Formula  Space group  System  Functional  Remark  Result
GaN  -  defect pair of a native Ga interstitial and a Fe atom occupying a Ga lattice site  HSE06  Fe_Ga–Ga_i(+3) has rearranged away from the named sites; Fe_Ga–Ga_i(+2) has rearranged away from the named sites  (3+/2+) level relative to the valence band maximum 0.17 eV; (3+/2+) level's depth below the conduction band minimum 3.03 eV
monoclinic NbCuO3  No. 12  native Cu interstitial  HSE06  further charges may be stable  (2+/+) level relative to the valence band maximum 0.13 eV; (2+/+) level's depth below the conduction band minimum 2.07 eV